Calculated properties

Calculations on Ga4AlN4As (I-4m2) (pressure: 10 GPa) with DFT-HSE06 yield a calculated bandgap energy of 0.0 eV.

Calculations on cubic Laves phase LaCo2 with PBEsol+DMFT yield a calculated bandgap energy of 0.0 eV.

With DFT-HSE06, we obtain for AuPd2Zn (I4/mmm) a calculated bandgap energy of 0.0 eV.

Calculations on K4NiSb2S8 (P-1) with DFT-PBEsol yield a calculated bandgap energy of 0.9 eV.

Calculations on MgCd2Se2Te (Cm) (keeping the MgZn2Se2Te lattice) with DFT-HSE06 yield a calculated bandgap energy of 2.2 eV.

With PBE0+SOC, we obtain for In7P2As3Sb2 (R3m) (-1.5% uniaxial strain along [1-100]) a calculated bandgap energy of 0.2 eV.

With DFT-HSE06, we obtain for Na6B2AsP3 (R3) a calculated bandgap energy of 2.4 eV.

Calculations on TiCu2Al (P4/mmm) with LAK yield a calculated bandgap energy of 0.0 eV.

Calculations on AsSeCl (P21/m) with HSE06+D3(BJ) yield a calculated bandgap energy of 1.4 eV.

Calculations on ordered In0.5Al0.5Sb0.25As0.75 (Cm) with HSEsol+SOC yield a calculated bandgap energy of 1.0 eV.

With HSE12, we obtain for ZrTeSeCl2 (Cm) a calculated bandgap energy of 1.1 eV.

With DFT (LDA), we obtain for TaW3Ag2 (Cmmm) a calculated bandgap energy of 0.0 eV.

With DFT (LDA), we obtain for Rb2AgInBr4 (P2/m) a calculated bandgap energy of 2.3 eV.

Calculations on ZnHgBi2As2 (Pm) with DFT-HSE06 yield a calculated bandgap energy of 0.0 eV.

Calculations on Au2GeS3 (Cc) with M06-2X yield a calculated bandgap energy of 3.7 eV.

Calculations on Cd3HgZn2Te6 (Cm) (+2% (100) biaxial strain) with HISS yield a calculated bandgap energy of 1.6 eV.